Calculated properties

r2SCAN on HSE06 geometries run on monoclinic zirconium dioxide (No. 14), nearest-neighbor V_O–Cl_O pair, charge 0, spin 1/2, on the O site with 3 Zr at a mean 2.09 Å and the O site with 3 Zr at a mean 2.09 Å, about C1 symmetry, nucleus: Zr with 7 O at 2.07 to 2.27 Å, 3.09 Å from the atom with the most spin (remark: hardly checked against measurements for such a metal; much of the isotropic part may be the PAW potential's error; the isotropic part is numerically unsure by about 3 MHz; the orbital term is left out, and may be large; the isotropic part lacks core polarization; in a test radical the isotropic part was over 25% off the all-electron value) finished: isotropic ⁹¹Zr hyperfine coupling a = 25.9 MHz